Q: What does r²SCAN+rVV10 give for the reaction O-H* + Ru(cymene)(chd) → O-Ru(chd)(cymene·H)* (Ru(cymene)(chd) = (1,3-cyclohexadiene)(p-cymene)ruthenium) at a full inhibitor layer of acetic acid (bound by AcOH + OH* → C2H3O2* + H2O; 0.7 per nm²) on model SiOCH: methylated a-SiO₂, 2.8 Si-CH₃ nm⁻², 1.4 OH nm⁻² (1.45 nm² cell) (remark: not checked against measurements; an unconfirmed saddle; one patch of a glass that a learned potential made; the slab may have a lower form)?
A: The apparent barrier (transition state vs. separated reactants) is 1.37 eV, the activation barrier relative to the adsorbed state is 2.13 eV and the transition-state energy difference between the inhibited and uninhibited surfaces (inhibited − uninhibited, each at its best site) is 0.65 eV.

Q: What does r²SCAN+rVV10 give for an O atom (bonded to C, and to Al and Ru of the surface) of intact adsorbed HCOOH on clean RuAl(110) surface (coverage 1.00 per nm²) (remark: at best metastable, as a reacted form is lower)?
A: The O–C bond length is 1.35 Å, the O(adsorbate)-Al(surface) bond distance is 1.93 Å, the O(adsorbate)-Ru(surface) bond distance is 2.23 Å and the height h above the top non-H atom of the adsorbate-free slab is 1.6 Å.

Task: estimate the LAK on r²SCAN geometries result for a Zn atom (bonded to 4 O; 3.58 Å from the defect) at an O vacancy holding one H (charge -1; as H on metal; the missing O was bonded to 1 Ga and 2 Zn; nearest metals Ga at 1.9 Å, Zn at 2.0 Å, Zn at 2.5 Å, Zn at 3.5 Å and Zn at 3.6 Å) in a-InGaZnO (In:Ga:Zn = 1:1:4) (remark: such values missed their lab check; a learned potential made the glass; metals trap two of the electrons, and in HSE06 such forms are almost never as stable as charge +1; includes a lasting rearrangement of the glass; the sign means little, as η is near 1).
Answer: C_Q (e²qQ/h) of ⁶⁷Zn 13.2 MHz

Task: estimate the r²SCAN+rVV10 result for a surface Cu atom (bonded to 9 Cu, and to F of the adsorbate; 0.1 Å above the adsorbate-free surface's top heavy atom; one of 3 alike) beside intact adsorbed GeF4 on clean Cu(111) (coverage 1.14 per nm²) (remark: at best metastable, as a reacted form is lower).
Answer: lower end of the Cu–Cu bond-length range 2.50 Å, longest Cu-Cu bond distance 2.60 Å and Cu–F bond length to the adsorbate 2.02 Å

Q: What does ωB97M-V/SMD//B3LYP-D4 with no outer waters give for aqueous [Ga(CN)(H2O)5]²⁺ (octahedral, singlet, ligand bound by 1 C; ligand, in any protonation state: cyanide)?
A: The WBI(Ga–C_ligand) is 0.70, the smallest Ga–O(water) Wiberg bond index (WBI) is 0.37 and the largest Wiberg index between gallium and any aqua ligand is 0.39.

Task: estimate the PBEsol result for an isolated Co adatom on Ti(0001) (remark: the program warned about an electronic state; functionals disagree on its spin).
Answer: distance to the closest Ti atom at the energetically most favorable site 2.26 Å, height above the topmost atom of the clean surface at the most stable adsorption site 1.50 Å and absolute Hirshfeld spin moment of the adatom at its most stable site 0.01 μB

Q: What does ωB97X-D3(BJ) give for the gas-phase reaction RuCp2 + SiH(OSiH3)3 → RuHCp + Si(OSiH3)3(cyclo[CHCHCHCHCH]) (second reactant: a molecular model of a hydride; surface modeled: silica)?
A: The relative entropy ΔS of the singlet TS in step 2 of 2 at 298 K and 1 bar (separated reactants as zero) is -201.0 J/(mol K) and the change in zero-point energy from the free reactants to the transition state of step 2 of 2 on the singlet surface is 2.3 kJ/mol.

Q: What does r²SCAN on HSE06 geometries give for a pair made of a substitutional carbon impurity at the oxygen site and a substitutional nitrogen impurity at the oxygen site in corundum (Al₂O₃) (charge +1, spin 1, about C1 symmetry, nucleus: Al with 5 O at 1.85 to 2.02 Å and 1 N at 2.05 Å, 2.71 Å from the atom with the most spin) (remark: the ground state is unsure)?
A: The ²⁷Al quadrupolar coupling constant is 4.11 MHz and the local spin population from Voronoi analysis is 0.024 electrons.

Q: What does r²SCAN with HSE06 band edges give for interstitial Fe in β-Ga2O3 [C2/m] (remark: a lower state may be missing; an unsure finite-size correction; such peaks were too low in GaN)?
A: The emission maximum assuming radiative hole capture by a center of charge +2 is 1.06 eV.

Task: estimate the r²SCAN+rVV10//rev-vdW-DF2 result for the reaction 27 Mo(s) + Mo(PhMe)2(g) → 14 Mo2C(s) + 8 H2(g) (remark: this method missed its lab check, putting depositions too far uphill).
Answer: E_elec(products) − E_elec(reactants) -7.05 eV, free energy of reaction, ΔG_r, at 200 °C and a partial pressure of 1 bar for each gas -12.98 eV, free energy of reaction, ΔG_r, at 300 °C and a partial pressure of 1 bar for each gas -13.78 eV and free energy of reaction, ΔG_r, at 400 °C and a partial pressure of 1 bar for each gas -14.62 eV

Task: estimate the r²SCAN-D4//ωB97X-D3(BJ) result for gaseous TiClBr3 (name: tribromochlorotitanium) (remark: not checked against measurements).
Answer: AIE 10.25 eV, electron affinity at the fixed neutral geometry 2.04 eV, electron affinity E(optimized neutral) − E(optimized anion) 2.55 eV and VDE of the anion 2.80 eV

Q: What does PBEsol on HSE06 geometries give for tungsten at an interstitial site in m-HfO₂ (charge -1, spin 1/2, about C1 symmetry, nucleus: O with 4 Hf at 2.15 to 2.30 Å and 1 W at 2.28 Å, 2.28 Å from the atom with the most spin)?
A: The isotropic ¹⁷O HFCC is -4.97 MHz, the oxygen-17 anisotropic hyperfine constant b, defined by A∥ = a + 2b is -1.37 MHz, the ¹⁷O nuclear quadrupole coupling e²Qq/h is -2.00 MHz and the local spin population from Voronoi analysis is 0.027 electrons.

Q: What does ωB97X-D3(BJ) give for the transition state of the gas-phase reaction HfCp2Cl2 + Si(NH2)4 → Hf(NHSi(NH2)3)CpCl2 + CpH (singlet path; second reactant: a molecular model of an amino group; surface modeled: silicon nitride) (remark: another of the model's groups binds in the highest saddle, which may lie too low)?
A: The bond-forming H···C distance is 1.37 Å and the forming-bond H-C Mayer BO is 0.54.

Q: What does PBEsol give for the C54 TiSi2(001) / 7.7 N atoms per nm² / bcc Mo(110) junction (listed from the bottom up, matched at 4:11 surface cells, strained by up to 2%, each crystal's close-packed rows turned from the last one's by 13°, with a the shortest axis and c the longest) (remark: the same calculation in r2SCAN missed its lab check; an idealized interface; the parted faces rebuild; a lower structure may exist)?
A: The W_sep at the weakest cut is 3.25 J/m2.

Task: estimate the HSE06 on r²SCAN+rVV10 geometries result for zinc blende AlN with Zn on 25% of the cation sites and Ta on 12.5% of the cation sites (stress-free, one quasi-random Al30Zn12Ta6N48 cell) (remark: not checked against measurements).
Answer: energy relative to the wurtzite phase 69.6 meV per formula unit

Q: What does r²SCAN+rVV10//rev-vdW-DF2 give for WHCl₄ adsorbed on the W(110) surface (remark: the same calculation in rev-vdW-DF2 missed its lab check; some starts fell apart, so it may be short-lived)?
A: The formation energy referenced to solid W and gas-phase HCl and H₂ is -6.14 eV.

Q: What does CCSD(T)//ωB97X-D3(BJ) give for Cl-atom loss on electron ionization of gaseous AlCl₂(NC₄H₈) (products: AlCl(NC₄H₈)⁺ + Cl + 2 e⁻) (ligand: pyrrolidino) (remark: not checked against measurements)?
A: The thermochemical threshold E_th(0 K) is 12.07 eV.

Q: What does DD-RSH-CAM give for Rh on In's site in ZnInGaO4 [R3m]?
A: The distance between Rh and its nearest neighbor O in the +4 charge state is 1.87 Å, the magnitude of the Rh displacement from its lattice site for defect charge +4 is 0.11 Å, the distance between Rh and its nearest neighbor O in the +2 charge state is 1.86 Å, the magnitude of the Rh displacement from its lattice site for defect charge +2 is 0.02 Å, the distance between Rh and its nearest neighbor O in the +1 charge state is 1.99 Å and the magnitude of the Rh displacement from its lattice site for defect charge +1 is 0.02 Å.

Q: What does B2GP-PLYP-D3(BJ)//ωB97X-D3(BJ) give for the gas-phase dissociative electron attachment e⁻ + ZnMe(OMe) → Zn(OMe)⁻ + CH3 (remark: not checked against measurements)?
A: The thermochemical threshold E_th(0 K) is 1.53 eV.

Q: What does r²SCAN molecular dynamics give for the recoil ejection of C from the surface of bare 4H-SiC(11-20) (kick along the outward normal to the C atom, which has 3 C-Si bonds to the surface and is outermost, 1.07 nm² cell at 0 K, one trajectory after a recoil of 10.97 eV)?
A: The atomic-sphere magnetic moment of the C at t = 55.41 fs is 1.00 μB.

Task: estimate the PW6B95-D3(BJ)//ωB97X-D3(BJ) result for the reactant-side complex (gas-phase ligand exchange, IrCl(CO)₃ + AlH₃ → IrH(CO)₃ + AlH₂Cl) (singlet) (remark: not checked against measurements).
Answer: ΔH(298 K) relative to separated reactants -49.0 kJ/mol

Q: What does r²SCAN-D4//ωB97X-D3(BJ) give for the gas-phase ligand-exchange reaction SiCl₄ + SiH₄ → SiHCl₃ + SiH₃Cl (remark: not checked against measurements)?
A: The H(products) − H(reactants) at 298 K is 2.0 kJ/mol.

Q: What does ωB97M-V//ωB97X-D3(BJ) give for the gas-phase dissociative ionization e⁻ + RhCl(NH2) → Rh(NH2)⁺ + Cl + 2 e⁻ (remark: not checked against measurements; a ground state's spin is unsure)?
A: The thermochemical threshold E_th(0 K) is 10.88 eV.

Q: What does ωB97X-D3(BJ) give for gaseous ReOCl3⁻ (doublet, anion of: trichlorooxorhenium)?
A: The Hirshfeld charge on Re is 0.32 e, the Hirshfeld charge on O is -0.34 e, the minimum Hirshfeld charge on a single Cl atom is -0.35 e, the highest q_Hirshfeld among the Cl atoms is -0.32 e, the Hirshfeld spin on Re is 0.79 and the Hirshfeld spin on O is 0.05.

Task: estimate the RPBE ΔSCF on r²SCAN+rVV10 geometries result for an Al atom (bonded to 3 O) of gaseous triethoxoaluminium (Al(OEt)3) (isolated molecule) (remark: its lab check passed, but lacked some of these elements).
Answer: Al 2p3/2 CLS relative to Al coordinated to 3 Cl in an isolated AlCl₃ molecule -2.50 eV

Q: What does rev-vdW-DF2 give for Al(CH₃)Cl adsorbed on the Ni(111) surface (remark: some starts fell apart, so it may be short-lived)?
A: The q_Bader(ads) is 0.64 e, the adsorption-induced work function change at a coverage of one adsorbate per 0.85 nm² is -0.22 eV and the maximum harmonic vibrational wavenumber of the adsorbate is 3027 cm-1.

Q: What does ωB97M-V/SMD//B3LYP-D4 with no outer waters give for the aqueous conversion of [SbCl4(H2O)]⁻ (distorted square pyramidal, singlet) to [SbCl4]⁻ (seesaw, singlet) (balanced by liquid water) (remark: not checked against measurements)?
A: The standard ΔG at 25 °C is -10.6 kJ/mol.

Q: What does RPBE//rev-vdW-DF2 give for AlBr₂Cl on Al-terminated γ-TiAl(110) (remark: the same calculation in rev-vdW-DF2 missed its lab check)?
A: The adsorbate binding energy (negative = attractive) is -1.25 eV and the formation energy w.r.t. Al(s) + HBr(g) + HCl(g) + H₂(g) is -4.15 eV.

Task: estimate the a collision-limit estimate on PBE0-D3(BJ) result for the gas-phase reaction Si(CH2Ph)F3 → SiF3 + CH2Ph (remark: not checked against measurements).
Answer: upper limit of log10 k∞ (k∞ in s⁻¹) at 200 °C -19.2, upper limit of log10 k∞ (k∞ in s⁻¹) at 300 °C -12.4 and upper limit of log10 k∞ (k∞ in s⁻¹) at 400 °C -7.6

Q: What does r²SCAN + Boltzmann transport with a constant mean free path give for the lutetium nickel germanide LuNiGe₃ [Cmmm, No. 65] (r2SCAN structure, axes c < a < b) (remark: not checked against measurements)?
A: The transverse orbital magnetoresistance Δρ/ρ at Bλ = 100 T nm (averaged over three axes) is 2.4 %, the transverse orbital magnetoresistance Δρ/ρ at Bλ = 1000 T nm (averaged over three axes) is 63 %, the longitudinal orbital MR ratio [ρ(B) − ρ(0)]/ρ(0) at Bℓ = 100 T nm, three-axis mean is 0.87 % and the longitudinal orbital MR ratio [ρ(B) − ρ(0)]/ρ(0) at Bℓ = 1000 T nm, three-axis mean is 15 %.

Task: estimate the r2SCAN result for a substitutional potassium impurity at the gallium site in zinc-blende GaAs (charge -2, K relaxed off the site) (remark: rough, as an atom is too loosely held to be harmonic).
Answer: radial force constant for the shortest K–As contact (counting As atoms neighbouring K or its unrelaxed site) 4.2 eV/Å² and K–As bond-stretching force constant (2nd to 4th closest As atoms among the neighbours of K and of its original site) 3.5 eV/Å²

Q: What does PBEsol give for a single Rh adatom at an A-type step on Rh(111) with 50% W in the edge row, at every other site (remark: the added element's arrangement is assumed)?
A: The closest W contact distance at the base of the step is 2.45 Å, the AIM atomic charge at the step's foot is -0.18 e and the Hirshfeld spin moment, absolute value, at the step's foot is 0.00 μB.